DFT results

orthorhombic Al2 Sn1 Ti5 (Fmmm, orthorhombic) by r2SCAN -> theoretical density 4.90 g/cc, E_hull (compound itself excluded from the hull) 24 meV per atom, E_coh per atom 4.60 eV per atom, DOS(E_F) 0.78 per eV per atom
orthorhombic Fe14 Mn1 Si1 (Cmmm, orthorhombic) by r2SCAN -> theoretical density 7.66 g/cc, E_hull (compound itself excluded from the hull) 37 meV per atom, E_coh per atom 4.61 eV per atom, DOS(E_F) 0.62 per eV per atom